DFT results

Ge$_{2}$SiZr (Amm2) / PET-OMat-S (machine-learned potential) (remark: without LO-TO splitting) / highest-frequency Γ mode without LO–TO splitting: 328 cm-1
AsKMg (P4/nmm), +3% biaxial strain in the (100) plane / HSE06@PBE / computed bandgap energy: 1.47 eV